Calculations on B4 Ba1 F2 O6 (P2_1/c) with DFT-r2SCAN yield a B0 of 50 GPa.